Computed values

tetragonal CdCo₂NNi [P4/mmm, #123], on the lattice of Co2NiZnN / r²SCAN+SOC / density of states within about 0.2 eV of the Fermi level: 0.502 states/eV per atom / largest spin moment on one atom: 1.346 μB / largest orbital moment on one atom, in size: 0.021 μB
orthorhombic silicon monosulfide (SiS) [Cmc2₁, #36], +3% biaxial strain in the (010) plane, other dimensions held / rVV10 / lowest optical phonon at the zone centre (negative if imaginary): 36.50 cm⁻¹
SrIrZn2 [R3m] / PET-OMat-S (machine-learned potential) (remark: without LO-TO splitting) / highest zone-center phonon: 215 cm-1
tetragonal AsB₄PSb₂ [I-42m, #121], +3% biaxial strain in the (001) plane / SevenNet-l3i5 (machine-learned potential) / energy relative to the unstrained cell: 17.60 meV/atom / mean in-plane stress, positive in tension: 6.083 GPa